First-principles data

| formula | space group | case | theory | remark | result |
|---|---|---|---|---|---|
| SiCl2 adsorbed on Mo(110) | - | - | r2SCAN+rVV10//rev-vdW-DF2 | the same calculation in rev-vdW-DF2 missed its lab check | adsorption energy, with more negative values meaning stronger binding -3.47 eV; formation energy w.r.t. HCl(g) + SiH₄(g) + H₂(g) -3.39 eV |
| diamond cubic Si | Fd-3m | interstitial H | r2SCAN | may be far off, from a poor partition | Q_Bader(H), q = +1 -0.79 e; Q_Bader(H), q = -1 -0.55 e |
| amorphous In-Zn mixed oxide with a molar In-to-Zn ratio of 1:3 | - | O atom (bonded to 1 In and 3 Zn; 3.80 Å from the defect) at interstitial H (charge -1; as H on metal; nearest metals Zn at 1.6 Å, Zn at 1.8 Å, In at 2.2 Å, Zn at 2.6 Å and Zn at 3.4 Å) | LAK on r2SCAN geometries | such values missed their lab check; a learned potential made the glass; usually not the lowest form at this charge; includes a lasting rearrangement of the glass | ¹⁷O quadrupole coupling C_Q (eQV_zz/h) 3.97 MHz |
| pristine AlN(101̄0) | - | Si atom (bonded to H and 3 N) of intact adsorbed SiH(NMe2)3, coverage 1.08 per nm² | PBEsol ΔSCF on r2SCAN+rVV10 geometries | its lab check passed, but had no case like this; at best metastable, as a reacted form is lower | Si 2p3/2 binding energy (referenced to the vacuum level of the adsorbate-free surface, calibrated to one measured line) 107.43 eV |
| gas-phase dissociation BH2(OSiMe3) → BH(OSiMe3) + H | - | - | CCSD(T)//ωB97X-D3(BJ) | not checked against measurements | ΔE_diss(0 K) 4.35 eV |
| third intermediate in the aqueous cleavage of the Si-O bond of SiF3-OSi(OH)3 (a cluster model of SiO2) by water (helped by NH3) | - | 3 further explicit waters, etchant at 1 mol/L, associative path; at this point: adduct | B3LYP-D4/C-PCM | - | Si–O distance to the leaving group 1.717 Å |
| the gas-phase ion-pair formation e⁻ + YH(OMe)2 → YH(OMe)⁺ + OCH3⁻ + e⁻ | - | - | ωB97M-V//ωB97X-D3(BJ) | not checked against measurements | thermochemical threshold Eth(0 K) 9.17 eV |
| bare Cu(100) | - | full inhibitor layer of aniline (bound by aniline → C6H6N* + ½ H2), 1.01 nm² cell, 3.9 molecules per nm² | r2SCAN+rVV10 | - | mean N-Cu bond length to the surface 2.01 Å; mean C-Cu bond length to the surface 2.32 Å; average Bader charge on each molecule's largest adsorbed fragment -0.52 e; difference in cell dipole moment, inhibited minus uninhibited surface (positive if its positive end points outward) 0.44 e Å |
| atomic O adsorbed on Ru(0001) precovered with 5.0 O per nm² | - | 1.59 nm² cell | RPBE//rev-vdW-DF2 | the same calculation in rev-vdW-DF2 missed its lab check on clean surfaces; the clean surface's cell may differ in width | ΔΔE_ads vs. clean surface (positive = weaker binding) 0.58 eV |
| amorphous SiCN:H with a hydrogen content of 39 at.% (simulation cell Si₃₆N₂₂C₂₈H₅₄) | - | reaction Si-CH3 + NH3 → Si-NH2 + CH4 of one molecule with one Si-CH3 bond, mean over 3 typical bonds | r2SCAN+rVV10 | this method missed its lab check on reaction energies; the glass is a bond-switching model | net reaction energy (zero at infinitely separated molecule and glass, byproduct evolved as free gas, exothermic negative) -0.76 eV |
| amorphous SiO₂ surface with an OH density of 4.1 nm⁻² | - | reaction O-H* + (O)2Sn(NMe2)2* → (O)3Sn(NMe2)* + HNMe2 (later ligand exchange; following O-H* + Sn(NMe2)4 → O-Sn(NMe2)3* + HNMe2 and then O-H* + O-Sn(NMe2)3* → (O)2Sn(NMe2)2* + HNMe2; the grafted Sn is bonded to two O of the surface), 1.45 nm² cell | rev-vdW-DF2//r2SCAN+rVV10 | not checked against measurements; may be largely strain; one patch of a glass that a learned potential made | energy of reaction to the separated products 0.60 eV; ΔE(ads. products), pre-desorption reaction energy -0.71 eV; product desorption energy 1.32 eV |
| gas-phase ion-pair formation e⁻ + Sn(allyl)Me3 → SnMe3⁺ + allyl⁻ + e⁻ | - | - | B2GP-PLYP-D3(BJ)//ωB97X-D3(BJ) | not checked against measurements | thermochemical threshold Eth(0 K) 8.19 eV |
| gaseous RuCl2(CO)3 | - | 10 Pa in 100 Pa of N2 | ωB97M(2)//PBE0-D3(BJ) | not checked against measurements | common logarithm of the equilibrium monomer content at 100 °C, as a fraction of formula units -9.1; common logarithm of the equilibrium monomer content at 200 °C, as a fraction of formula units -5.6; common logarithm of the equilibrium monomer content at 300 °C, as a fraction of formula units -3.3; common logarithm of the equilibrium monomer content at 400 °C, as a fraction of formula units -1.7 |
| halite-type Al₀.₈₃Sc₀.₁₇N with lanthanum replacing 8.33% of the host cations | - | stress-free, one quasi-random Al36Sc8La4N48 cell | r2SCAN+rVV10 | - | ECN of Al 5.2; mean bond length at Al sites 2.033 Å; ECN of Sc 5.6; mean bond length at Sc sites 2.183 Å; ECN of La 5.8; mean bond length at La sites 2.396 Å |
| hydroxylated monoclinic ZrO2(-111), with 4.5 bridging OH per nm² | - | reaction O-H* + HfCl4 → O-HfCl3* + HCl, 1.33 nm² cell, gas at 10 Pa | transition-state theory on rev-vdW-DF2//r2SCAN+rVV10 | this method missed its lab check on sticking probabilities; a higher saddle may lie on the way; an unconfirmed saddle; includes a rearrangement of the surface; the saddle covers only part of the step; the saddle may be that of another motion; with estimated vibrations | Arrhenius activation energy of the reaction from the adsorbed state at 250 °C 0.99 eV; log10 of the forward rate constant from the adsorbed state (s⁻¹) at 250 °C 3.6 |
| pristine TiN(100) | - | MoO2Cl2 adsorbed on a full inhibitor layer of butylphosphonic acid (bound by BuPO3H2 → PC4H10O3* + ½ H2; 5.6 per nm²), 1.78 nm² cell | r2SCAN+rVV10 | not checked against measurements | E_ads of the molecule (negative = bound) -0.52 eV |
| α-GeSe | Pnma, #62 | Sb replacing Se | HSE06 | may be too deep; not checked against measurements | E(0/1-) - E_VBM 0.29 eV; E_CBM - E(0/1-) 1.08 eV |
| PtCl₂(CO)₂–purge–Si₂Cl₆–purge–H₂–purge sequence for thermal ALD of PtSi on the Si-terminated PtSi(011) substrate (lattice constants b < a < c) | - | doses: 10 Pa for 2 s then 100 Pa for 10 s then 100 Pa for 10 s, with 5 s purges | a mean-field microkinetic model on r2SCAN+rVV10//rev-vdW-DF2 (worse than guessing on published processes) | this model missed its lab check; growth from the precursor alone may be false; the model has no sink for the precursor's carbon, so any that stays limits growth; some by-products' volatility is assumed; saturation is unsure, as dense layers rebuild the surface; no growth of PtSi; that may be false, as this functional puts deposition too far uphill | net Pt gain per ALD cycle at a substrate temperature of 300 °C 0.050 atoms/nm²; net Si gain per ALD cycle at a substrate temperature of 300 °C 0.025 atoms/nm² |
| Zr-doped wurtzite AlN with Zr on 6.25% of cation sites and charge-compensating vacancies on 2.08% of cation sites | - | (0001) film at +3% biaxial strain, one quasi-random Al44Zr3N48 cell | PBEsol | not checked against measurements | lattice parameter a 3.253 Å; c-axis lattice parameter 4.832 Å |
| an SnS-type monolayer of GeS | - | at +2% strain along the armchair axis with the other axis held, uniform polarization reversal at fixed lattice | LDA | not checked against measurements | FE switching barrier height 114.26 meV per 4-atom cell |
| InGaZnO₄ | P2/m, #10 | Zn vacancy next to Si replacing Ga, Ga and Zn ordered in rows, charge 0, spin 1/2, about C1 symmetry, nucleus: Ga with 5 O at 1.87 to 2.18 Å, 1.89 Å from the atom with the most spin | DD-PBE0 on HSE06 geometries | this charge is never the stable one; the isotropic part lacks core polarization | ⁶⁹Ga isotropic hyperfine coupling -97.3 MHz; axial hyperfine coupling constant b of ⁶⁹Ga (with A∥ = a + 2b) -1.00 MHz |
| reaction of HF with Al(OH)₂(H₂O)–SbH₂ (model compound for AlSb) that cleaves the Al–Sb linkage in aqueous solution | - | 3 further explicit waters, etchant at 1 mol/L, a path on which the metal first binds the new group | LC-ωPBE-D3(BJ)/SMD//B3LYP-D4 | this method missed its lab check; includes the metal's uptake of water; the metal may hold too few waters | Gibbs energy ΔG of the post-reactive complex relative to the reactants at infinite separation (25 °C) -112.0 kJ/mol |
| cubic diamond (C) | - | H interstitial defect, charge -1, no free-carrier scattering, 1e20 defects/cm³ | r2SCAN + T-matrix and Boltzmann transport | this method missed its lab check on dopants that give free carriers | suppression of the phonon thermal conductivity at 300 K 54 %; excess thermal resistivity at 300 K 0.50 m K/kW |
| a free-standing (101) film of 6 cation layers cut from polar orthorhombic (Pmn21) HfO2 | - | indexed on a 3.4 × 5.1 × 3.8 Å cell, with 1 × (OH⁻ added on the positive face and H⁺ added on the negative face) per 26 Å² cell, faces named by its polarization as cut | r2SCAN+rVV10 | not checked against measurements; the film left that phase as it relaxed, and what it became depends on the search | mean bond length of oxygen with 2 cation neighbours on the negatively polarised face 2.00 Å; mean atoms-in-molecules (AIM) charge per O atom bonded to 2 cations at the negative (P−) polar face -1.25 e; mean bond length of oxygen with 3 cation neighbours on the negatively polarised face 2.16 Å; mean atoms-in-molecules (AIM) charge per O atom bonded to 3 cations at the negative (P−) polar face -1.36 e; mean bond length of oxygen with 4 cation neighbours on the negatively polarised face 2.16 Å; mean atoms-in-molecules (AIM) charge per O atom bonded to 4 cations at the negative (P−) polar face -1.29 e |